Calculated properties

## AlMg<sub>2</sub>CuSe<sub>4</sub> (space group I-42m)
DFT-r2SCAN results
bulk modulus K: 58 GPa

## olivine cadmium orthogermanate
DFT-r2SCAN results
bulk modulus K: 116 GPa

## ZnHf<sub>3</sub>O (space group Cmcm)
r2SCAN+rVV10 results
bulk modulus K: 165 GPa

## RuHf<sub>8</sub>Te<sub>6</sub> (space group Pmmn)
DFT-r2SCAN results
bulk modulus K: 65 GPa